HSE06 ΔSCF on r²SCAN+rVV10 geometries predicts that a surface Al atom (bonded to 3 O, and to N of the adsorbate; 0.5 Å above the adsorbate-free surface's top heavy atom) beside the adsorbed product of the step SiMe2(NMe2)2 → SiMe2(NMe2)* + NMe2* on Al2O3(0001) (α phase, clean surface) (coverage 0.73 per nm²) (remark: its lab check passed, but had no case like this; its calibration, in a metal, may not carry over; the product may have lower forms) has an Al 2p3/2 binding energy (referenced to the vacuum level of the adsorbate-free surface, calibrated to one measured line) of 77.07 eV.